First-principles data

Mo8Co (I4/mmm, tetragonal)
functional: r²SCAN
density: 9.976 g/cm³
mean distance to the nearest neighbour: 2.691 Å
lattice constant a: 9.359 Å
lattice constant c: 3.142 Å
mean distance from the Mo site to its 14 nearest neighbours: 2.890 Å

IrTeBr (Pmmn)
functional: r2SCAN+D3(BJ)
density: 8.723 g/cm³
mean distance to the nearest neighbour: 2.588 Å
lattice constant a: 3.846 Å
lattice constant b: 5.221 Å
lattice constant c: 7.578 Å
mean distance from the Te site to its 4 nearest neighbours: 2.628 Å

Au12Pb3Sb (Fmm2)
functional: r²SCAN
density: 15.36 g/cm³
mean distance to the nearest neighbour: 2.856 Å
lattice constant a: 9.111 Å
lattice constant b: 11.49 Å
lattice constant c: 12.83 Å
mean distance from the Pb site to its 12 nearest neighbours: 3.252 Å

Li2GeSe3 (Cc, monoclinic)
functional: r²SCAN
density: 3.776 g/cm³
mean distance to the nearest neighbour: 2.395 Å
lattice constant a: 6.919 Å
lattice constant b: 12.55 Å
lattice constant c: 6.774 Å
β of the conventional cell: 104.7 °

Ru3Ge4 (R-3m, rhombohedral)
functional: r²SCAN
density: 8.743 g/cm³
mean distance to the nearest neighbour: 2.466 Å
lattice constant a: 3.704 Å
lattice constant c: 28.47 Å
mean distance from the Ru site to its 8 nearest neighbours: 2.587 Å

TlGaSSe (P6_3mc, hexagonal)
functional: r2SCAN+D3(BJ)
density: 6.231 g/cm³
mean distance to the nearest neighbour: 2.516 Å
lattice constant a: 3.818 Å
mean distance from the Tl site to its 4 nearest neighbours: 2.650 Å

CaTiH6 (R-3m, rhombohedral)
functional: HSE06
density: 1.978 g/cm³
mean distance to the nearest neighbour: 1.876 Å
lattice constant a: 6.456 Å
lattice constant c: 6.558 Å
mean distance from the H site to its first shell of neighbours: 1.798 Å

Nd2InNO3 (I4mm)
functional: PBEsol
density: 7.583 g/cm³
mean distance to the nearest neighbour: 2.119 Å
lattice constant a: 3.835 Å
lattice constant c: 13.86 Å
mean distance from the In site to its 6 nearest neighbours: 2.231 Å

Sr2FeMoSe6 (Fm-3m, cubic)
functional: PBEsol
density: 5.609 g/cm³
mean distance to the nearest neighbour: 2.638 Å
lattice constant a: 9.825 Å
mean distance from the Se site to its 2 nearest neighbours: 2.456 Å

CrHfF6 (I4/mmm, tetragonal), AFM, alternating (101) planes
functional: r²SCAN
density: 4.192 g/cm³
mean distance to the nearest neighbour: 1.989 Å

La4Tl2O (I4/mmm, tetragonal)
functional: r²SCAN
density: 7.727 g/cm³
mean distance to the nearest neighbour: 2.856 Å
lattice constant a: 4.917 Å
lattice constant c: 17.42 Å
mean distance from the Tl site to its 9 nearest neighbours: 3.461 Å

MgHgPb2As4 (I-4, tetragonal)
functional: r²SCAN
density: 6.571 g/cm³
mean distance to the nearest neighbour: 2.651 Å
lattice constant a: 6.193 Å
lattice constant c: 12.37 Å
mean distance from the Pb site to its 4 nearest neighbours: 2.723 Å